DFT results

We ran r2SCAN meta-GGA on complex of one oxygen vacancy and 2 fluorine atoms near the a-HfO<sub>2</sub>/a-InGa<sub>3</sub>Zn<sub>2</sub>O<sub>8</sub> interface (6.3 angstroms inside the InGa<sub>3</sub>Zn<sub>2</sub>O<sub>8</sub> (amorphous) from interface 1) (remark: one site in one model; a nearby site is lower; a lower state of another sort isn't counted; a lower structure may be missing; not checked against measurements) and found that its E<sub>bind</sub> (>0 if bound) with respect to 2 separate F_i at 5.4 Å inside a-InGa<sub>3</sub>Zn<sub>2</sub>O<sub>8</sub>, E<sub>F</sub> at the a-InGa<sub>3</sub>Zn<sub>2</sub>O<sub>8</sub> valence-band maximum is 0.40 eV and its binding energy (positive if bound) relative to 2 separate atoms of interstitial F 5.4 Å into the amorphous InGa<sub>3</sub>Zn<sub>2</sub>O<sub>8</sub>, Fermi level at mid-gap of amorphous InGa<sub>3</sub>Zn<sub>2</sub>O<sub>8</sub> is 3.27 eV.